First-principles data

crystal; space group; method; bulk modulus [GPa]; expt.
witherite (BaCO3); -; r2SCAN meta-GGA; 54; bulk modulus = 50 GPa (witherite, diamond-anvil direct volume measurement)
ThBC; P4122; r2SCAN meta-GGA; 134; -
Cs2SnAs2Se9; P21; r²SCAN+rVV10; 15; -
Ti5Al11; I-4m2; r2SCAN meta-GGA; 117; -
Heusler YPd2In; -; r2SCAN meta-GGA; 114; -
monoclinic Mn3Ga2O8; C2/m; r²SCAN+U; 122; -
trigonal Ti2VC3; P-3m1; r2SCAN meta-GGA; 283; -
Ge2Sb2Se5; P-3m1; r²SCAN+rVV10; 42; -
orthorhombic SrPdIn4; Cmcm; r2SCAN meta-GGA; 56; -
orthorhombic HgGeTe; Pnma; r²SCAN+rVV10; 41; -
rhombohedral K2As; R-3m; r²SCAN+rVV10; 20; -
triclinic InGa7Ti8F48; P-1; r²SCAN+U; 29; -